Calculated properties

| crystal | space group | theory | abs(C_Q) for Hf [MHz] | highest Hf NQR frequency [MHz] | zz component of the Al electric-field-gradient tensor in its principal axis system [×10²¹ V/m²] | EFG asymmetry parameter η at the Al site | abs(C_Q) for Al [MHz] | highest Al NQR frequency [MHz] |
|---|---|---|---|---|---|---|---|---|
| MgHf2Al3 | P63/mmc | DFT-r2SCAN | 354 | 75.9 | -0.64 | 0.88 | 2.27 | 0.612 |